Simulation summary

[PBEsol on r2SCAN geometries] Be on Ni's site in amorphous Ni55W45, mean over sites (remark: the same calculation in r2SCAN missed its lab check; a learned potential made the glass; only 2 sites gave a value; sites were chosen for an easy hop of the host's atom): difference in vacancy-mediated diffusion activation energy from Ni self-diffusion, taken as barrier difference less vacancy binding energy = 0.01 eV